Calculated properties

We ran r2SCAN meta-GGA on an interstitial bromine atom in copper (No. 225) (alternative low-energy site, Br coordinated by 7 Cu, 1.57 Å from the nearest ideal Cu position) and found that its Bader charge of Br is -0.46 e and its Bader volume of Br is 15.8 Å³.